Computed values

Formula; Case; Theory; In-N(amino) bond length [Å]; In–OH bond length [Å]; Distance from In to the nearest coordinated water oxygen [Å]; Longest In–water bond distance [Å]
In(C3H11N2)(OH)(H2O)4³⁺ (aq); "octahedral, singlet, ligand bound by 1 amine N, protonated at amine N; ligand, in any protonation state: 1,3-diaminopropane"; B3LYP-D4/C-PCM with no outer waters; 2.233; 2.072; 2.256; 2.265